First-principles data

Si4GeC3 (P-43m), neutral Ge vacancy, 32-atom cell, from the pure elements by PET-OMat-S (machine-learned potential) → E_form 1.07 eV
CaF2-type platinum dialuminide, neutral Pt interstitial, 48-atom cell, Al-rich growth conditions by rev-vdW-DF2 (remark: doubtful: it includes the strain energy of another functional's geometry) → E_form 1.54 eV
pyrite-type rhodium ditelluride, neutral Rh vacancy, 24-atom cell, Te-rich growth conditions by PET-MAD-S 1.6 (machine-learned potential) → E_form -0.53 eV
Mo1 Se2 Te2 W1 (P3m1, #156), neutral Te-on-Se antisite defect (site 1 of 4), pure-element reservoirs, 48-atom supercell by rVV10 → E_form 0.66 eV